Simulation summary

1. Ga2Al2NP3 (P1), neutral vacant gallium site (Va_Ga) (next to 1 N), supercell size: 32 atoms: HSE06 computed largest energy gap near the Fermi level 0.429 eV, computed HOMO-LUMO energy gap ΔEHL 0.000 eV
2. Cd2HgMg2S4Se (Imm2): r²SCAN+D3(BJ) (remark: doubtful: it includes the strain energy of another functional's geometry) formation energy -0.97 eV/atom
3. Pt4CoNi3Ga4 (P-1): PBEsol+DMFT largest lasting magnetic moment of any d shell in the paramagnetic regime 1.132 Bohr magnetons, instantaneous d-shell moment (maximum over sites) 1.670 Bohr magnetons, mass enhancement m*/m 2.237
4. Mn2Pd4InSn (R-3m), neutral tin-on-palladium antisite defect (Sn_Pd) (next to 1 In, 4 Mn and 3 Sn), supercell size: 32 atoms: HSE06 density of electronic states g(E) within roughly 0.4 eV on either side of the Fermi level 0.291 states/eV per atom, electron spin polarization in an energy window around EF -11.47 %, total magnetic moment per cell 36 Bohr magnetons, maximum local spin moment 4.434 Bohr magnetons
5. HgZn5S6 (P3m1), neutral mercury-on-zinc antisite defect (Hg_Zn) (site 4 of 5), supercell size: 48 atoms: HSE06 computed largest energy gap near the Fermi level 2.067 eV, computed HOMO-LUMO energy gap ΔEHL 2.067 eV
6. Pb3Sn2SeTe4(100) surface (Imm2), film thickness 8.9 Å: r2SCAN specific surface energy 0.24 J/m²
7. LuAlHF5 (I4mm): HSE06 theoretical density 4.109 g/cm³, average nearest-neighbor distance ⟨dNN⟩ 1.815 angstrom, a-axis lattice constant 5.591 angstrom, lattice parameter c 7.702 angstrom, mean nearest-neighbour distance of F 1.814 angstrom, mean nearest-neighbour distance of H 1.684 angstrom
8. Sc2Ni2Zn (Immm), (010) surface, 5.1 Å film: HSE06 density of electronic states g(E) within roughly 0.2 eV on either side of the Fermi level 0.630 states/eV per atom